Calculated properties

We ran r²SCAN on Sn_In near the a-Al2O3/a-In3GaZn2O8 interface (z = 0.0 Å into amorphous Al2O3, with z = 0 at interface 1) (remark: one site in one model; shallow levels aren't counted) and found that its Fermi-level-independent charge state in the band gap of amorphous In3GaZn2O8 is 1 e.

When Sn_In-H complex near the a-HfO2/a-In3GaZn2O8 interface (z = 3.1 Å into amorphous In3GaZn2O8, with z = 0 at interface 1) is calculated with HISS (remark: one site in one model; shallow levels aren't counted), the Fermi-level-independent charge state in the band gap of amorphous In3GaZn2O8 is 2 e.